| crystal | symmetry | theory | remark | maximum zone-center phonon frequency (no LO-TO splitting) [1/cm] |
|---|---|---|---|---|
| monoclinic Be1 Te2 Zn1 | Cm, #8 | r2SCAN+rVV10 | without LO-TO splitting | 470 |
| orthorhombic Al2 S2 Se2 Sr1 | Cccm, #66 | r2SCAN+rVV10 | without LO-TO splitting | 488 |
| SrPdF4 | I4/mcm | r²SCAN | without LO-TO splitting | 510 |
| RbNH2SO3 | Pbca | r²SCAN | without LO-TO splitting | 3444 |
| monoclinic Fe1 Mo2 S4 | C2/c, #15 | r²SCAN | without LO-TO splitting | 447 |
| monoclinic As1 Cu1 O4 Tl2 | P2<sub>1</sub>, #4 | r²SCAN | without LO-TO splitting | 832 |
| B33 HfPt | Cmcm | r²SCAN | without LO-TO splitting | 157 |
| rhombohedral Ag3 Se8 Ti1 Y3 | R-3m, #166 | r2SCAN+rVV10 | has imaginary modes; without LO-TO splitting | 227 |
| orthorhombic calcium thioaluminate | Fddd, #70 | r²SCAN | without LO-TO splitting | 529 |
| rhombohedral Hf1 Rb3 Sc3 Se8 | R-3m, #166 | r2SCAN+rVV10 | without LO-TO splitting | 286 |
| tetragonal Ag1 Cd2 Ga1 O4 | I-42m, #121 | r²SCAN | without LO-TO splitting | 645 |
| rhombohedral Cr3 Cu2 Hf1 Se8 | R-3m, #166 | r²SCAN | without LO-TO splitting | 273 |
| monoclinic Mg1 Se2 Zn1 | Cm, #8 | r2SCAN+rVV10 | without LO-TO splitting | 309 |
| orthorhombic In2 Pt1 Sr1 | Cmcm, #63 | r²SCAN | without LO-TO splitting | 155 |
| cubic Co2 Pt1 S4 | Fd-3m, #227 | r²SCAN | without LO-TO splitting | 439 |
| La2AgPtO6 | C2/m | r²SCAN | without LO-TO splitting | 598 |
| MgSi16O32 | P2/m | r²SCAN | without LO-TO splitting | 1257 |
| BaMnAlF7 | C2/c | r2SCAN+U | without LO-TO splitting | 653 |
| monoclinic rubidium hydrogen sulfide | P2<sub>1</sub>/m, #11 | r2SCAN+rVV10 | without LO-TO splitting | 2647 |
| cubic Mg1 N1 Ti3 | Pm-3m, #221 | r²SCAN | without LO-TO splitting | 602 |
| cubic H3 Na1 Ni1 | Pm-3m, #221 | r2SCAN+U | without LO-TO splitting | 1427 |
| tetragonal Pa2 Ra1 S5 | I4/mcm, #140 | r2SCAN+rVV10 | has imaginary modes; without LO-TO splitting | 303 |
| monoclinic H8 Ir1 O8 Sr2 | P2<sub>1</sub>/c, #14 | r²SCAN | without LO-TO splitting | 3762 |
| NbRh | P4/mmm | r²SCAN | has imaginary modes; without LO-TO splitting | 218 |
| NiAs-type TiSb | P63/mmc | r²SCAN | without LO-TO splitting | 243 |
| monoclinic caesium hydrogen selenate | P2<sub>1</sub>/c, #14 | r²SCAN | without LO-TO splitting | 2899 |
| gittinsite (CaZrSi<sub>2</sub>O<sub>7</sub>) | - | r²SCAN | without LO-TO splitting | 1038 |
| monoclinic I1 O8 Rb1 S2 | C2/m, #12 | r²SCAN | has imaginary modes; without LO-TO splitting | 1326 |
| rhombohedral Au1 In1 O2 | R-3m, #166 | r²SCAN | without LO-TO splitting | 641 |
| monoclinic La2 O6 Rh1 Sc1 | P2<sub>1</sub>/c, #14 | r²SCAN | without LO-TO splitting | 685 |
| rhombohedral Li1 Sc1 Se2 | R-3m, #166 | r²SCAN | without LO-TO splitting | 318 |
| orthorhombic Nb1 O6 Ta1 Zn1 | P2<sub>1</sub>2<sub>1</sub>2, #18 | r²SCAN | without LO-TO splitting | 890 |